1. α-quartz germania (space group P3_121, trigonal), Hf substituting for Ge, charge +1, spin 1/2, about C1 symmetry, nucleus: O with 1 Ge at 1.85 Å and 1 Hf at 2.11 Å, with the most spin: r2SCAN on HSE06 geometries ¹⁷O quadrupole coupling constant -10.0 MHz, Voronoi atomic spin population ρ 0.689 electrons
2. monoclinic hafnia (space group P2_1/c, monoclinic), complex of Mg substituting for Hf and Ta substituting for Hf, charge 0, spin 1/2, about C1 symmetry, nucleus: O with 2 Hf at 1.99 to 2.06 Å and 1 Mg at 2.01 Å, 2.77 Å from the atom with the most spin: r2SCAN on HSE06 geometries (remark: this charge is never the stable one) ¹⁷O quadrupole coupling constant 0.96 MHz, Voronoi atomic spin population ρ 0.041 electrons
3. m-zirconium dioxide, complex of C substituting for O and Ge substituting for Zr, charge -1, spin 1/2, on the O site with 4 Zr at a mean 2.21 Å, about C1 symmetry, nucleus: O with 3 Zr at 2.08 to 2.15 Å, 2.61 Å from the atom with the most spin: r2SCAN on HSE06 geometries (remark: this charge is never the stable one) ¹⁷O quadrupole coupling constant 1.35 MHz, Voronoi atomic spin population ρ 0.072 electrons
4. HZO (HfZrO4) (space group Pc, monoclinic), W substituting for Hf, polar orthorhombic phase, Hf and Zr in alternate (001) planes, charge 0, spin 1, about C1 symmetry, nucleus: O with 1 W at 2.08 Å, 2 Zr at 2.14 to 2.26 Å and 1 Hf at 2.26 Å, 2.08 Å from the atom with the most spin: r2SCAN on HSE06 geometries ¹⁷O quadrupole coupling constant -2.67 MHz, Voronoi atomic spin population ρ 0.061 electrons
5. α-Al2O3 (space group R-3c), C on Al's site next to Zn on Al's site, charge +1, spin 1/2, about C1 symmetry, nucleus: O with 4 Al at 1.87 to 2.02 Å, 2.53 Å from the atom with the most spin: r2SCAN on HSE06 geometries ¹⁷O quadrupole coupling constant 1.00 MHz, Voronoi atomic spin population ρ 0.091 electrons
6. hexagonal La2O3 (space group P-3m1), Co on La's site, charge 0, spin 2, about Cs symmetry, nucleus: O with 1 Co at 1.95 Å and 3 La at 2.35 to 2.36 Å, 1.95 Å from the atom with the most spin: r2SCAN on HSE06 geometries ¹⁷O quadrupole coupling constant -3.14 MHz, Voronoi atomic spin population ρ 0.179 electrons
7. bixbyite indium(III) oxide, complex of Zn substituting for In and Zr substituting for In, charge +1, spin 1/2, on the In site with 6 O at a mean 2.19 Å and the In site with 6 O at a mean 2.19 Å, about C1 symmetry, nucleus: O with 1 Zn at 2.05 Å and 3 In at 2.19 to 2.24 Å, 2.86 Å from the atom with the most spin: r2SCAN on HSE06 geometries ¹⁷O quadrupole coupling constant -1.52 MHz, Voronoi atomic spin population ρ 0.055 electrons
8. beta-gallium(III) oxide, complex of F substituting for O and Fe substituting for Ga, charge +1, spin 5/2, on the O site with 3 Ga at a mean 1.91 Å and the Ga site with 6 O at a mean 2.00 Å, about C1 symmetry, nucleus: O with 3 Ga at 1.89 to 2.05 Å and 1 Fe at 2.10 Å, 2.1 Å from the atom with the most spin: r2SCAN on HSE06 geometries ¹⁷O quadrupole coupling constant -2.44 MHz, Voronoi atomic spin population ρ 0.084 electrons
9. tetragonal rutile tin dioxide, Ni substituting for Sn, charge -1, spin 3/2, about D2h symmetry, nucleus: O with 3 Sn at 2.06 to 2.07 Å, 4.65 Å from the atom with the most spin, mean of 2 alike: r2SCAN on HSE06 geometries (remark: the ground state is unsure) ¹⁷O quadrupole coupling constant 6.40 MHz, Voronoi atomic spin population ρ 0.010 electrons
10. rutile titanium dioxide (space group P4_2/mnm, tetragonal), Pd substituting for Ti, charge +1, spin 1/2, about C1 symmetry, nucleus: O with 3 Ti at 1.92 to 2.05 Å, 2.76 Å from the atom with the most spin, mean of 2 alike: r2SCAN on HSE06 geometries (remark: a lower, rearranged state exists) ¹⁷O quadrupole coupling constant 1.19 MHz, Voronoi atomic spin population ρ 0.027 electrons
11. B4 zinc oxide, complex of Ag substituting for Zn and N substituting for O, charge +2, spin 1, about Cs symmetry, nucleus: O with 4 Zn at 1.91 to 2.06 Å, 4.68 Å from the atom with the most spin: DD-PBE0 on HSE06 geometries (remark: the sign means little, as η is near 1) ¹⁷O quadrupole coupling constant 1.32 MHz
12. cubic Y2O3 (space group Ia-3), F on O's site next to a vacancy of O, charge 0, spin 1/2, about C1 symmetry, nucleus: O with 4 Y at 2.21 to 2.29 Å, 4.4 Å from the atom with the most spin: HSE06 (remark: the sign means little, as η is near 1) ¹⁷O quadrupole coupling constant 1.08 MHz, EFG asymmetry parameter η 0.93
13. carbon (C) (space group Fd-3m, cubic), complex of a substitutional Mg atom and a substitutional O atom, charge -1, spin 1/2, about Cs symmetry, nucleus: O with 2 C at 1.42 Å and 1 Mg at 1.75 Å, part of the defect, 2.06 Å from the atom with the most spin: r2SCAN on HSE06 geometries ¹⁷O quadrupole coupling constant -12.5 MHz, Voronoi atomic spin population ρ 0.087 electrons
14. alpha-quartz silica, complex of Ga substituting for Si and Cu at an interstitial site, charge +1, spin 1/2, about C1 symmetry, nucleus: O with 2 Si at 1.63 to 1.66 Å and 1 Cu at 2.37 Å, 2.37 Å from the atom with the most spin: r2SCAN on HSE06 geometries ¹⁷O quadrupole coupling constant -4.63 MHz, Voronoi atomic spin population ρ 0.024 electrons
15. zircon-type ZrSiO4, complex of F substituting for O and a vacant Zr site, charge 0, spin 1/2, about C1 symmetry, nucleus: O with 1 Si at 1.63 Å and 2 Zr at 2.13 to 2.29 Å, 2.84 Å from the atom with the most spin: HSE06 (remark: this charge is never the stable one; the sign means little, as η is near 1) ¹⁷O quadrupole coupling constant 2.95 MHz, EFG asymmetry parameter η 0.90
16. hafnon (hafnium silicate), complex of P substituting for Si and Ti substituting for Hf, charge -1, spin 1, about Cs symmetry, nucleus: O with 1 Si at 1.60 Å, 1 Hf at 2.12 Å and 1 Ti at 2.13 Å, 2.13 Å from the atom with the most spin: r2SCAN on HSE06 geometries ¹⁷O quadrupole coupling constant -2.74 MHz, Voronoi atomic spin population ρ 0.042 electrons